{"formula": "Ta-Ti-Nb-O glass (cation ratio Ta:Ti:Nb = 56:37:7)", "xc": "r2SCAN+rVV10", "remark": "a learned potential made the glass", "electronic dielectric constant": 4.71, "total static dielectric constant": 23.4}
{"formula": "amorphous Fe64B23Y13", "xc": "r2SCAN", "remark": "a learned potential made the glass", "harmonic c_V at 100 K [J/g·K]": 0.235, "harmonic c_V at 150 K [J/g·K]": 0.324, "harmonic c_V at 200 K [J/g·K]": 0.377, "harmonic c_V at 250 K [J/g·K]": 0.411, "harmonic c_V at 300 K [J/g·K]": 0.433, "harmonic c_V at 400 K [J/g·K]": 0.459}
{"formula": "amorphous Sn59In41 oxide", "xc": "r2SCAN+rVV10", "remark": "a learned potential made the glass", "minimum thermal conductivity κ_min at 300 K from the Cahill model [W m-1 K-1]": 0.93, "Cahill–Pohl κ_min in the high-temperature limit [W m-1 K-1]": 1.0, "longitudinal sound speed c_L [km/s]": 5.10, "v_T [km/s]": 2.61}
{"formula": "Si-Al-O glass (cation ratio Si:Al = 52:48)", "xc": "r2SCAN+rVV10", "remark": "a learned potential made the glass", "electronic dielectric constant": 2.39, "total static dielectric constant": 5.58}